First-principles data

Q: What does N12 give for a sheet of MgSc2Br6 in C2/m, No. 12 (3L)?
A: The density of electronic states g(E) within roughly 0.2 eV on either side of the Fermi level is 0.682 states/eV per atom.